monoclinic intermetallic Au2InBi2 in P2_1/m, monoclinic
functional: DFT (PBEsol)
formation energy from the elements: -0.05 eV/atom

tetragonal intermetallic W3Al in P4/mmm, tetragonal
functional: r2SCAN-L
formation energy from the elements: 0.11 eV/atom

orthorhombic intermetallic LaIrCu in Imma, orthorhombic
functional: DFT (PBEsol)
formation energy from the elements: -0.45 eV/atom

orthorhombic intermetallic TaNbNiAl5 in Pmm2, orthorhombic
functional: DFT (PBEsol)
formation energy from the elements: -0.32 eV/atom

monoclinic intermetallic Zr2Pt7 in C2/m, monoclinic
functional: r2SCAN meta-GGA
remark: doubtful: it includes the strain energy of another functional's geometry
formation energy from the elements: -0.80 eV/atom

tetragonal lanthanum cobalt antimonide (LaCoSb) in I4_1md, tetragonal
functional: HSE06 hybrid DFT
remark: doubtful: it relaxed to a cell whose proportions differ from the given one's by over 8%
formation energy from the elements: -0.51 eV/atom

CdBr3 in C2
functional: DFT-LDA
remark: doubtful: it includes the strain energy of another functional's geometry
formation energy from the elements: -0.87 eV/atom

Ba2PtF6 in I4/mmm
functional: r2SCAN meta-GGA
remark: doubtful: a missing or small moment may come from starting with too little spin, or none
formation energy from the elements: -3.08 eV/atom

tetragonal Ca3PBrCl2 in P4/mmm, tetragonal
functional: DFT (PBEsol)
formation energy from the elements: -2.01 eV/atom

rhombohedral yttrium niobium selenide (Y6NbSe12) in R-3, rhombohedral
functional: HSE06 hybrid DFT
remark: doubtful: it includes the strain energy of another functional's geometry
formation energy from the elements: -1.73 eV/atom

trigonal intermetallic TaTiW2Co8 in P3m1, trigonal
functional: r2SCAN meta-GGA
formation energy from the elements: 0.06 eV/atom

Ni2AgAl4 in R-3m
functional: SOGGA
remark: doubtful: it includes the strain energy of another functional's geometry
formation energy from the elements: -0.21 eV/atom

trigonal ordered Ta0.5Nb0.5HfSe3Te in P3m1, trigonal
functional: PET-OMAD-S (machine-learned potential)
remark: doubtful: it includes the strain energy of another functional's geometry
formation energy from the elements: -0.95 eV/atom

KNbN2 in Fd-3m
functional: HSE06 hybrid DFT
remark: doubtful: two programs disagree under PBEsol
formation energy from the elements: -0.82 eV/atom

tetragonal hafnium chromium nitride (HfCr3N2) in P4mm, tetragonal
functional: optB86b-vdW
remark: doubtful: it includes the strain energy of another functional's geometry
formation energy from the elements: -0.79 eV/atom

monoclinic SbGa3Se4Te2 in Cm, monoclinic
functional: r2SCAN meta-GGA
formation energy from the elements: -0.45 eV/atom

trigonal WTa2S2Se4 in P3m1, trigonal
functional: r2SCAN+D3(BJ)
formation energy from the elements: -0.88 eV/atom

tetragonal copper germanide (Cu8Ge) in I4/mmm, tetragonal
functional: PET-OMat-S (machine-learned potential)
formation energy from the elements: 0.00 eV/atom

Cs2GeBr3Cl2I in Cm
functional: PET-OMat-S (machine-learned potential)
formation energy from the elements: -1.32 eV/atom

tetragonal hafnium iron silicide (Hf2FeSi) in I-4m2, tetragonal
functional: r2SCAN+rVV10
remark: doubtful: it includes the strain energy of another functional's geometry
formation energy from the elements: -0.45 eV/atom

trigonal ScBi3Sb2Te9 in P3m1, trigonal
functional: rev-vdW-DF2
formation energy from the elements: -0.35 eV/atom

monoclinic magnesium zinc oxide (Mg2ZnO3) in P2_1/m, monoclinic
functional: rev-vdW-DF2
remark: doubtful: it relaxed to a cell whose proportions differ from the given one's by over 8%
formation energy from the elements: -2.44 eV/atom

hexagonal ordered ZrTe0.5Se0.5 in P-6m2, hexagonal
functional: DFT (PBEsol)
formation energy from the elements: -1.17 eV/atom

Ti3Al3CN5 in P3m1
functional: HSE06 hybrid DFT
remark: doubtful: it includes the strain energy of another functional's geometry
formation energy from the elements: -1.39 eV/atom